Calculated properties

With DFT (r2SCAN), we obtain for trigonal Hf8Zr8C12F9 in #164 a B_0 of 140 GPa.
Calculations on monoclinic Na2SbAsTe4 in #10 with r²SCAN+rVV10 yield a net magnetic moment μ of 0.00 Bohr magnetons per atom.
With DFT (r2SCAN), we obtain for the (10-1) surface of SrCaLaBiO6 in Pc a surface energy of 1.15 J/m^2.
Calculations on orthorhombic Zn3Ge2Se4S3 in #20 with DFT (r2SCAN) yield a ΔE_f of -0.60 eV atom⁻¹.